First-principles data

The etch step (*O)2Si(OH)2 + HF(g) + HF(g) → (*O)SiF(OH)2 + *OH + HF(g) (HF breaking the Si-O back bond, with a second HF as the proton's relay) on a-SiO2, surface OH number density = 4.1 per nm² (Si site, starting Si-O bonds (Å): 1.60, 1.63, 1.64, 1.64, cell 1.45 nm²) was studied in r2SCAN+rVV10 (remark: one patch of a glass that a learned potential made; one site of one small amorphous model; the surface is metastable, as it has a lower form), where its ZPE(TS) − ZPE(adsorbed state) equals -0.05 eV, its ZPE correction to the transition-state energy (vs. separated reactants) equals 0.11 eV, its zero-point contribution to E_coads of both molecules before reaction equals 0.16 eV and its ΔZPE of reaction (separated reactants → separated products) equals 0.08 eV.